Simulation summary

r²SCAN predicts that V3FeRh2 (Cmmm, No. 65) has a resistivity–mean free path product along the worst axis of 24.7 ×10⁻¹⁶ Ω m². r²SCAN predicts that Ce4N2Te2S (C2/m, No. 12) has a resistivity–mean free path product along the worst axis of 226 ×10⁻¹⁶ Ω m² and a degree of transport spin polarisation of 7 %. r²SCAN gives Cu5Zn (C2/m, No. 12) a resistivity–mean free path product along the worst axis of 7.84 ×10⁻¹⁶ Ω m². r²SCAN gives ZrCu3 (Pmmn, No. 59) a resistivity–mean free path product along the worst axis of 17.3 ×10⁻¹⁶ Ω m². r²SCAN predicts that Ba2Ag7Zn2 (C2/m, No. 12) has a resistivity–mean free path product along the worst axis of 52.8 ×10⁻¹⁶ Ω m². r²SCAN gives La2Al3Sn3 (Pmmm, No. 47) a resistivity–mean free path product along the worst axis of 14.5 ×10⁻¹⁶ Ω m². r²SCAN predicts that Fe2Co5 (C2/m, No. 12) has a resistivity–mean free path product along the worst axis of 8.69 ×10⁻¹⁶ Ω m² and a degree of transport spin polarisation of 67 %. r²SCAN predicts that Ba3Pd7Au2 (R-3m, No. 166) has a resistivity–mean free path product along the worst axis of 62.0 ×10⁻¹⁶ Ω m². r²SCAN predicts that La5Al2Bi (I4/mcm, No. 140) has a resistivity–mean free path product along the worst axis of 48.3 ×10⁻¹⁶ Ω m² and a degree of transport spin polarisation of -3 %. r2SCAN+rVV10 gives Ba2AsTe5 (Cm, No. 8) a resistivity–mean free path product along the worst axis of 249 ×10⁻¹⁶ Ω m². r²SCAN gives Y2Co2GeSiC (Cm, No. 8) a resistivity–mean free path product along the worst axis of 36.6 ×10⁻¹⁶ Ω m². r²SCAN predicts that Zr5Mn4Ir (P4/mmm, No. 123) has a resistivity–mean free path product along the worst axis of 156 ×10⁻¹⁶ Ω m².